crystal & space group & method & remark & total magnetic moment per atom [Bohr magnetons per atom] & lab value \\
\hline
hexagonal FeLa3O5 & No. 186 & r2SCAN+U & - & 0.00 & - \\
orthorhombic LuCa2LiO4 & No. 42 & r²SCAN & - & 0.00 & - \\
orthorhombic Ta2TiAsN & No. 63 & GGA-PBE & - & 0.00 & - \\
monoclinic Ti2Ge3O10 & No. 8 & r²SCAN & - & 0.00 & - \\
tetragonal BiY3O4Br4 & No. 99 & r²SCAN & - & 0.00 & - \\
orthorhombic VKCsF7 & No. 59 & r²SCAN & - & 0.00 & - \\
orthorhombic lanthanum ferrite & - & GGA-PBE & - & 0.00 & saturation moment per atom = 0.0088 μB (orthorhombic perovskite, single crystal, in a saturating field, weak ferromagnetic moment of canted antiferromagnet) \\
hexagonal CrPrGe3 & No. 194 & GGA-PBE & 4f moments left out & 0.28 & - \\
orthorhombic ZnNi2Sm & No. 51 & GGA-PBE & 4f moments left out & 0.00 & - \\
Cu2BeSiTe4 & I-42m & r2SCANh & - & 0.00 & - \\
wurtzite BP & P63mc & r²SCAN & - & 0.00 & - \\
rhombohedral Ir2RuB2 & No. 160 & r²SCAN & - & 0.00 & - \\
LiIrH8 & I-4 & r²SCAN & - & 0.00 & - \\
cubic MoTiCs2N4 & No. 216 & GGA-PBE & - & 0.00 & - \\
orthorhombic Pt3HfY2 & No. 71 & r²SCAN & - & 0.00 & - \\
orthorhombic lithium metaborate (LiBO2) & No. 33 & r2SCAN+rVV10 & - & 0.00 & - \\
monoclinic Bi3KO4F2 & No. 8 & r²SCAN & - & 0.00 & - \\
tetragonal HgBaGeSe4 & No. 82 & GGA-PBE & - & 0.00 & - \\
hexagonal NaKSe & No. 194 & r2SCAN+rVV10 & - & 0.00 & - \\
Rb2S & Pnma & r2SCAN+rVV10 & - & 0.00 & - \\
orthorhombic VNbMgLiO4 & No. 62 & r²SCAN & - & 0.00 & - \\
tetragonal Sn2KBr5 & No. 140 & HSEsol & - & 0.00 & - \\
orthorhombic CrDyB4 & No. 55 & r2SCAN+rVV10 & 4f moments left out & 0.00 & - \\
CaF2·3H2O & P1 & r2SCAN+D3 & - & 0.00 & - \\